La2Si2O7 with an amorphous structure, one triplet O2 molecule, diffusion bottleneck in a single cell, its center 1.75 Å from the closest atom of the guest-free glass, closest contact d(O···O) = 2.45 Å / PBE0-D3(BJ) on r2SCAN+rVV10 geometries (remark: not checked against measurements; a learned potential made the glass; bonds of the glass change; the search can miss sites where the gas takes an electron or reacts; the barrier is only a lower bound for its path; a lower path may be missing) / barrier to permeation (highest point of the easiest path through the glass, relative to the free gas): 1.83 eV / barrier to diffusion (highest point of the easiest path through the glass, relative to the lowest site): 1.88 eV
GeS2 with an amorphous structure, one HF molecule, at one supercell's bottleneck, with a closest H–S contact of 2.42 Å and its centre 2.71 Å from the nearest atom of the empty host / r2SCAN+rVV10 (remark: not checked against measurements; a learned potential made the glass) / barrier to permeation (highest point of the easiest path through the glass, relative to the free gas): -0.13 eV / barrier to diffusion (highest point of the easiest path through the glass, relative to the lowest site): 0.33 eV / zero-point correction to the barrier to permeation: 0.03 eV